First-principles data

We ran r2SCAN on As-site O (O_{As}) in aluminum arsenide (remark: this charge state isn't settled) and found that its Q_Bader(O), q = +1 is -1.77 e and its Q_Bader(O), q = -1 is -1.82 e.

We ran HSE06 on r2SCAN+rVV10 geometries on Hf-for-Al substitution at the (112̄0) 180° domain wall of wurtzite-structure AlN (armchair IDB, q = +1, 1 defect per 107 Å² of wall, rigid planar wall motion) (remark: not checked against measurements; uncorrected for its images' field, which can attract the wall) and found that its ΔE‡ of the domain-wall step through the defect, easier direction is 1.749 eV, its activation energy for the domain wall to step through the defect (harder direction) is 1.749 eV, its overall migration barrier of the domain wall past the defect in the easier direction is 2.057 eV and its overall energy barrier for the domain wall to pass the defect, harder direction is 2.057 eV.

We ran ωB97M-V//ωB97X-D3(BJ) on gaseous V(OH)3 (name: trihydroxovanadium) (remark: not checked against measurements) and found that its vertical ionization potential is 8.59 eV, its adiabatic IE is 7.73 eV, its electron affinity (vertical) is 0.18 eV, its EA_adiab is 0.86 eV and its vertical detachment energy of the anion is 1.46 eV.

We ran CCSD(T) with measured sublimation enthalpies on IrF₆(g) + 3/2 N₂H₄(g) → Ir(s) + 3/2 N₂(g) + 6 HF(g) and found that its 298 K reaction enthalpy is -9.38 eV.

When a Hf–vacancy defect pair (Hf_{Si}–Va_{O}) in α-quartz silicon dioxide (μ_tot(q = 0) = 0 μB, μ_tot(q = -1) = 1 μB) is calculated with r2SCAN (remark: the same atoms are lower as another defect; this method missed its lab check), the (-/0) thermodynamic transition level above the valence band edge is 6.14 eV and the (-/0) thermodynamic transition level below the conduction band edge is 0.47 eV.

When a Ga atom (bonded to 4 O; 3.21 Å from the defect) at an O vacancy holding one H (charge -1; as H on metal; the missing O was bonded to 2 Ga and 2 Zn; nearest metals Ga at 1.1 Å, Ga at 1.7 Å, Zn at 2.5 Å, Ga at 3.2 Å and Zn at 3.4 Å) in amorphous ternary oxide containing gallium and zinc in a mole ratio of 2 to 1 is calculated with r2SCAN (remark: such values missed their lab check; a learned potential made the glass; metals trap two of the electrons, and in HSE06 such forms are almost never as stable as charge +1; includes a lasting rearrangement of the glass), the ⁷¹Ga QCC (C_Q) is 14.3 MHz and the electric field gradient asymmetry parameter is 0.63.

We ran PBEsol on r2SCAN geometries on Al diffusion by exchange with a vacancy in tantalum monocarbide (Fm3̄m) (C-site species + V_C pair, chemical-potential range cut off by elemental precipitation or spontaneous vacancies, stability against other compounds not imposed) (remark: the same calculation in r2SCAN missed its lab check; diffusion in real samples may be far faster) and found that its Ta-rich activation energy for diffusion via equilibrium vacancies is 2.24 eV and its C-rich activation energy for diffusion via equilibrium vacancies is 2.67 eV.

We ran r2SCAN on the Σ19 (532)[-111] symmetric tilt grain boundary in fcc Rh (remark: this method missed its lab check) and found that its GBE is 1.379 J/m² and its areal excess volume is 0.26 angstrom.

We ran transition-state theory on r2SCAN+rVV10 on the reaction C4H10O3P* + H2O → BuPO3H2 + OH* at a full inhibitor layer of butylphosphonic acid (bound by BuPO3H2 + OH* → PC4H10O3* + H2O; 4.7 per nm²) on a-Ta₂O₅ slab with 4.7 surface OH per nm² (cell footprint 1.27 nm², gas pressure set to 10 Pa) (remark: this method missed its lab check on layers' densities and losses; one patch of a glass that a learned potential made; the reference surface relaxed to a lower form; the slab has a lower form) and found that its Ea for desorption of the gaseous product (Arrhenius, 250 °C) is 1.86 eV, its lg(A/s⁻¹), desorption of the gaseous product, T = 250 °C is 22.0 and its common logarithm of k_des in s⁻¹ for the volatile product at 250 °C is 4.1.

When the dissociation of adsorbed CHC(O)CHC(C)O into adsorbed CC(O)CHC(C)O and H on Mo(111) is calculated with harmonic transition-state theory on optB88-vdW//rev-vdW-DF2 (remark: the same calculation in rev-vdW-DF2 missed its lab check on barriers), the 200 °C forward rate constant, log10(k/s⁻¹) is 3.9, the 300 °C forward rate constant, log10(k/s⁻¹) is 5.6, the 400 °C forward rate constant, log10(k/s⁻¹) is 6.8 and the log10 of the backward rate constant in site⁻¹ s⁻¹ at 300 °C and unit coverages is 5.9.

When the dissociation step O₂(a) → 2 O(a) over Ru(0001) with a Cp ligand density of 1.9 nm⁻² (A = 1.59 nm²) is calculated with harmonic transition-state theory on rev-vdW-DF2 (remark: this method missed its lab check on clean surfaces' barriers; any barrier to entering the layer is left out; the saddle is mainly another motion than the bond's breaking), the log₁₀ of the reaction probability per gas-surface collision at 300 °C, without blocking by the layer is 0.0.

When an O atom (bonded to C and Si, and to Si of the surface; one of 3 alike) of intact adsorbed Si(OEt)4 on clean CoSi₂(111) surface with Si–Co–Si trilayer termination (coverage 0.91 × 10¹⁴ cm⁻²) is calculated with r2SCAN ΔSCF on r2SCAN+rVV10 geometries (remark: its lab check passed, but had no case like this), the EB(O 1s) (EF = 0, calibrated to one experimental line) is 532.67 eV.